DFT results

We ran HSE06 ΔSCF on r2SCAN+rVV10 geometries on an N atom (in C6H19AlHfN3O2; bonded to 2 C and Hf; one of 3 alike) of the adsorbed product of the step Al-O-H* + Hf(NMe2)4 → Al-O-Hf(NMe2)3* + HNMe2 (earlier: AlMe3 monomer binds at O-H and loses Me as CH4, then H2O replaces the grafted group's Me with OH, releasing CH4 (twice)) on α-cristobalite SiO₂(101) surface with 4.9 single silanol groups per nm² (adsorbate coverage of 0.61 per nm²) (remark: not checked against measurements; the product may have lower forms) and found that its N 1s CLS vs. the N site with one Hf and 2 C as bonded neighbours in gas-phase TDMAHf is 0.36 eV.
When an N atom (in C2H6N; bonded to 2 C, and to 2 Rh of the surface) of reacted Sn(NMe2)4 (split into C6H18N3Sn (on Rh) and C2H6N (on Rh)) on adsorbate-free Rh (111) facet (adsorbate coverage of 1.01 per nm²) is calculated with r2SCAN ΔSCF on r2SCAN+rVV10 geometries (remark: not checked against measurements; other products may be lower), the vacuum-referenced N 1s binding-energy shift (using the adsorbate-free surface work function) relative to N bonded to 2 C and Sn in gaseous Sn(NMe2)4 is 0.19 eV, the initial-state effect on the N 1s XPS shift from N bound to 2 C and Sn in the free Sn(NMe2)4 molecule, vacuum-referenced by adding the adsorbate-free surface's work function is 3.01 eV and the final-state (screening) part of the N 1s shift (relative to N bonded to 2 C and Sn in gaseous Sn(NMe2)4, after adding the adsorbate-free surface's work function) is -2.82 eV.
When an N atom (bonded to C and N, and to Cu of the surface) of intact adsorbed 1,2,4-triazole on bare Cu(111) (coverage 1.14 per nm²) is calculated with r2SCAN ΔSCF on r2SCAN+rVV10 geometries (remark: not checked against measurements), the core-level N 1s binding-energy shift (relative to N bonded to C and N in gaseous triazole, after adding the adsorbate-free surface's work function) is -0.66 eV, the initial-state part of the N 1s shift (relative to N bonded to C and N in gaseous triazole, after adding the adsorbate-free surface's work function) is 2.15 eV and the final-state (screening) part of the N 1s shift (relative to N bonded to C and N in gaseous triazole, after adding the adsorbate-free surface's work function) is -2.81 eV.
We ran HSE06 ΔSCF on r2SCAN geometries on a substitutional N dopant neighboring an interstitial H atom in C (space group Fd3̄m) (charge 0, atom: N with 1 H at 1.30 Å and 3 C at 1.45 Å, part of the defect) (remark: such values missed their lab check) and found that its ΔEB(N 1s) relative to N_C (q = +1) is -3.93 eV.
When an N atom (in C6H18N3Zr; bonded to 2 C and Zr, and to Hf of the surface; one of 2 alike) of reacted Zr(NMe2)4 (split into C6H18N3Zr (on Hf and O) and C2H7N (with H from the slab, with no bond to the surface)) on (1̄11)-oriented monoclinic HfO₂ after surface hydroxylation (2.3 × 10¹⁴ terminal and 2.3 × 10¹⁴ bridging OH groups/cm²) (adsorbate coverage of 0.76 per nm²) is calculated with HSE06 ΔSCF on r2SCAN+rVV10 geometries (remark: not checked against measurements; other products may be lower), the N 1s core-level shift relative to N bonded to 2 C and Zr in gas-phase Zr(NMe2)4 is 0.24 eV.
When As on N's site next to interstitial Ga in wurtzite GaN (space group P63mc) (charge +1, atom: N with 4 Ga at 1.97 Å, 2.8 Å from the defect) is calculated with HSE06 ΔSCF on r2SCAN geometries (remark: such values missed their lab check), the change in nitrogen 1s binding energy from its perfect-crystal value is 0.47 eV.
We ran HSE06 ΔSCF on r2SCAN geometries on a C-on-Si substitution neighboring an O-on-N substitution in beta-Si₃N₄ (charge +1, on the N site with 3 Si at 1.73 Å, atom: N with 1 C at 1.40 Å and 2 Si at 1.81 to 1.84 Å, 1.4 Å from the defect) (remark: such values missed their lab check) and found that its N 1s binding energy shift with respect to the corresponding site in the pristine bulk is 1.82 eV and its N 1s core-level binding energy shift relative to the average over N sites in the perfect crystal is 1.92 eV.
We ran PBEsol ΔSCF on HSE06 geometries on an N atom (bonded to 3 Si at 1.81 to 1.83 Å; 4.4 Å from the defect's centre; 2.0 Å into the amorphous Si3N4 from the interface at the N face (000-1) of GaN) at an N vacancy (charge +1; 5.5 Å into the amorphous Si3N4 from the interface at the Ga face (0001) of GaN) in a stack of GaN capped with Si₃N₄ on its polar surfaces (remark: atoms' shifts narrowly missed their lab check; one small model of the interface; includes this model's interface dipole) and found that its N 1s core-level shift relative to the mean binding energy inside defect-free GaN is 0.94 eV, its nitrogen 1s chemical shift excluding final-state screening, referred to the average photoemission line inside the GaN without the defect is 0.41 eV and its screening contribution to the N 1s core-level shift, referenced to the average inside the GaN without the defect is 0.53 eV.